Simulation summary

At the r²SCAN level, BBaIr2P (space group I4mm, no. 107) shows a formation energy per atom of -0.8 eV per atom.

According to r²SCAN+rVV10, LiMnAs (space group P4/nmm) has a formation energy per atom of -0.7 eV per atom.

According to r²SCAN+rVV10, ThSnAs (space group P4/nmm) has a formation energy per atom of -1.0 eV per atom.

At the r²SCAN+rVV10 level, AsHgO4Zn (space group C2/m, no. 12) shows a formation energy per atom of -1.3 eV per atom.

At the r²SCAN level, BaGaInP2 (space group P-6m2, no. 187) shows a formation energy per atom of -0.7 eV per atom.

According to r²SCAN, CdMg2Sb2 (space group P3m1, no. 156) has a formation energy per atom of -0.4 eV per atom.

At the HSE06+D3 level, YBeCCl (space group Pmmn) shows a formation energy per atom of -1.1 eV per atom.

According to r²SCAN, Zr5Ir3N (space group P63/mcm) has a formation energy per atom of -1.1 eV per atom.

According to r²SCAN+D4, BiCdO2I (space group P21/m) has a formation energy per atom of -1.2 eV per atom.

At the r²SCAN level, NiSiTa (space group P-62m, no. 189) shows a formation energy per atom of -0.6 eV per atom.

According to r²SCAN, BiO8Pa2Sb (space group I-4m2, no. 119) has a formation energy per atom of -2.8 eV per atom.

At the r²SCAN+rVV10 level, thallium tetrachloroaurate (TlAuCl4) (space group I41/a, no. 88) shows a formation energy per atom of -0.7 eV per atom.

According to r²SCAN, perovskite SrHfS3 (space group Pnma) has a formation energy per atom of -2.1 eV per atom.

At the r²SCAN+rVV10 level, niobium oxytrifluoride (NbOF3) (space group Cm, no. 8) shows a formation energy per atom of -3.2 eV per atom.

At the r²SCAN level, CsI2O6Tl (space group R3m, no. 160) shows a formation energy per atom of -0.8 eV per atom.

According to r²SCAN, K2Pb2Ge2O7 (space group P-3) has a formation energy per atom of -1.8 eV per atom.